First-principles data

HSE predicts that Y on Al's site next to Zr on Al's site in α-Al2O3 (R-3c) (charge 0, spin 1/2, about C3 symmetry, nucleus: Y with 6 O at 2.08 to 2.28 Å, part of the defect, 2.86 Å from the atom with the most spin) (remark: hardly checked against measurements for such a metal; the isotropic part lacks core polarization) has a ⁸⁹Y hyperfine A-tensor eigenvalue of smallest magnitude of -5.07 MHz, a ⁸⁹Y principal hyperfine coupling constant (intermediate in magnitude) of -5.07 MHz and an yttrium-89 principal hyperfine coupling of greatest magnitude of -7.72 MHz.